Computed values

Calculations on I41/amd YSi2(001) on I-42d CuAlSe2(110) with r2SCAN+rVV10 (remark: this method failed a lab check: work of separation) yield an ideal work of separation (W$_{sep}$) of 0.835 J m⁻².
Calculations on tetragonal Pt$_2$Si(100) grown on cubic CdSe(100) with r2SCAN+rVV10 (remark: this method failed a lab check: work of separation) yield an ideal work of separation (W$_{sep}$) of 1.43 J m⁻².
With r2SCAN+rVV10 with HSE06 band edges, we obtain for F-43m SiGe(110) on I-42d ZnSiAs2(110) a VBM of the film relative to the substrate of 0.540 eV and a CBM of the film relative to the substrate of -0.146 eV.
Calculations on tetragonal GeO$_2$(100) on cubic BaO(100) with r2SCAN+rVV10 with HSE06 band edges yield a VBM of the film relative to the substrate of -3.32 eV and a CBM of the film relative to the substrate of -2.80 eV.
Calculations on P42/mnm SnO2(110) on P63mc CdSe(10-10) with r2SCAN+rVV10 with HSE06 band edges yield a VBM of the film relative to the substrate of -1.93 eV and a CBM of the film relative to the substrate of -0.539 eV.
With r2SCAN+rVV10, we obtain for cubic SrTiO$_3$(100) grown on orthorhombic MgTi$_2$O$_5$(001) an ideal work of separation (W$_{sep}$) of 1.12 J m⁻², a shortest film–substrate distance of 1.83 Å and a dipole-induced potential shift at the interface of -3.09 eV.
With r2SCAN with HSE06 band edges, we obtain for TiW/HfO$_2$ (remark: a learned potential made the glass; doubtful) a hole Schottky barrier of 4.22 eV.
With r2SCAN+rVV10, we obtain for orthorhombic ScAlN$_2$(110) [wurtzite (10-10)] grown on cubic GaAs(110) an ideal work of separation (W$_{sep}$) of 1.07 J m⁻², a shortest film–substrate distance of 1.95 Å and a dipole-induced potential shift at the interface of -1.45 eV.
With r2SCAN+rVV10, we obtain for cubic TaIr$_3$(110) grown on cubic RuSi(110) (remark: this method failed a lab check: work of separation) an ideal work of separation (W$_{sep}$) of 5.16 J m⁻².
With r2SCAN+rVV10 with HSE06 band edges, we obtain for monoclinic La$_2$SiO$_5$(10-1) on trigonal MgCl$_2$(0001) a VBM of the film relative to the substrate of 2.09 eV and a CBM of the film relative to the substrate of 1.33 eV.
Calculations on W(111) [Pm-3n] grown on hexagonal InN(0001)A with r2SCAN+rVV10 yield a shortest film–substrate distance of 1.92 Å and a dipole-induced potential shift at the interface of 1.45 eV.
Calculations on cubic BeS(110) contacted by hexagonal YCu$_5$(0001) with r2SCAN+rVV10 with HSE06 band edges (remark: this method failed a lab check: a barrier's change between two metals on one substrate) yield an electron Schottky barrier of 1.39 eV and a hole Schottky barrier of 2.69 eV.
Calculations on orthorhombic Pd$_3$S(110) grown on orthorhombic OsSb$_2$(010), lattice match 4 with r2SCAN+rVV10 yield a shortest film–substrate distance of 2.50 Å and a dipole-induced potential shift at the interface of 0.246 eV.
With r2SCAN+rVV10 with HSE06 band edges, we obtain for cubic CdS(110) on trigonal Mg$_3$Sb$_2$(10-11) a VBM of the film relative to the substrate of -1.73 eV and a CBM of the film relative to the substrate of -0.137 eV.
With r2SCAN+rVV10, we obtain for orthorhombic ZrSi$_2$(021) grown on orthorhombic HfGe$_2$(021) an ideal work of separation (W$_{sep}$) of 3.05 J m⁻², a shortest film–substrate distance of 2.48 Å and a contact potential difference Φ(film) − Φ(substrate) of 0.201 eV.
With r2SCAN+rVV10, we obtain for cubic Rh(100) grown on orthorhombic Bi$_2$TeO$_6$(010) (remark: this method failed a lab check: work of separation) an ideal work of separation (W$_{sep}$) of 2.13 J m⁻².
Calculations on cubic CoSb$_3$(110) on cubic Si(110) with r2SCAN+rVV10 with HSE06 band edges yield a VBM of the film relative to the substrate of 0.305 eV and a CBM of the film relative to the substrate of -0.0170 eV.
With r2SCAN meta-GGA, we obtain for Nb on ZnS(001) a specific interfacial energy of -0.588 J m⁻².
Calculations on orthorhombic BaNb$_2$O$_6$(001) grown on rhombohedral Cs$_2$O(10-14) with r2SCAN+rVV10 yield an ideal work of separation (W$_{sep}$) of 1.78 J m⁻², a shortest film–substrate distance of 1.79 Å and a dipole-induced potential shift at the interface of 2.29 eV.
Calculations on WSe$_2$/W$_{0.5}$Mo$_{0.5}$Se$_2$ bilayer with r2SCAN+rVV10 with HSE06 band edges (remark: this method failed a lab check: barrier for holes) yield a VBM of the bottom layer relative to the top layer of -0.190 eV.
Calculations on Ba2ZnGe2O7 (P-421m) with r2SCAN meta-GGA yield a volume per atom of 16.2 Å3/atom.
Calculations on F-43m InSb(110) on C2/c CaAl4O7(11-1) with r2SCAN+rVV10 yield a shortest film–substrate distance of 2.08 Å.
With r2SCAN+rVV10, we obtain for Au(111) on MoO3(100) (molybdite structure) (remark: this method failed a lab check: a work of adhesion's change between two substrates) a separation work of 0.400 J m⁻², a metal–substrate work of adhesion W$_a$ (not exceeding 2σ_metal) of 0.400 J m⁻² and a wetting angle of 132 °.
Calculations on the Cd$_2$SeTe(110)/CoAl interface with r2SCAN meta-GGA yield a specific interfacial energy of 1.23 J m⁻².